Formula  Symmetry  Theory  Critical temperature within the anisotropic Migdal–Eliashberg formalism [K]
tetragonal LiN  I-4m2  anisotropic Eliashberg theory in PBEsol  0.0